First-principles data

rev-vdW-DF2 run on SiI3CH3 adsorbed on Si-terminated ZrSi2(021) (axes c < a < b) finished: closest I(ads)–Zr(surf) contact = 3.25 Å, C–H bond length in the adsorbate = 1.10 Å, C–Si bond length in the adsorbate = 1.87 Å, longest Si-I bond length in the adsorbate = 2.51 Å